DFT results

According to PBE+D3(BJ), a free-standing 2D crystal of SnCuO₂ in P4mm, tetragonal (layer count 1) (remark: doubtful) has a cleavage energy of 0.4 J m-2. At the r²SCAN+rVV10 level, a sheet of 2H-WS2 in P63/mmc (3 layers) shows a cleavage energy of 0.4 J m-2. At the PBE+D3(BJ) level, a sheet of VS2 in P-3m1 (3 layers) shows a cleavage energy of 0.6 J m-2. According to PBE+D3(BJ), a free-standing 2D crystal of 1T-TiSe₂ (layer count 2) has a cleavage energy of 0.6 J m-2. At the PET-OMAD-S+D3(BJ) (machine-learned potential) level, a free-standing 2D crystal of Mo₃S₄Se₂ in Cm, monoclinic (layer count 1) shows a cleavage energy of 0.9 J m-2. At the SevenNet-0+D3(BJ) (machine-learned potential) level, a free-standing 2D crystal of Bi₃SbTe₆ in Pm, monoclinic (layer count 2) shows a cleavage energy of 0.4 J m-2. At the PET-OMat-S+D3(BJ) (machine-learned potential) level, a sheet of BiSbS3 in C2/m (2 layers) shows a cleavage energy of 0.3 J m-2. According to PET-OMAD-S+D3(BJ) (machine-learned potential), a free-standing 2D crystal of BiSb₃Te₆ in Cm, monoclinic (layer count 2) has a cleavage energy of 0.8 J m-2. At the PBE+D3(BJ) level, a free-standing 2D crystal of SnHgSe₂ in Cm, monoclinic (layer count 1) shows a cleavage energy of 0.5 J m-2. At the vdW-DF-cx level, a free-standing 2D crystal of SnPtSSe₃ in Pm, monoclinic (layer count 2) shows a cleavage energy of 0.4 J m-2. At the PET-MAD-S 1.6+D3(BJ) (machine-learned potential) level, a free-standing 2D crystal of SnPtS₄ in C2/m, monoclinic (layer count 2) shows a cleavage energy of 0.4 J m-2. At the PBE+D3(BJ) level, a free-standing 2D crystal of InTe in R3m, rhombohedral (layer count 1) shows a cleavage energy of 0.3 J m-2.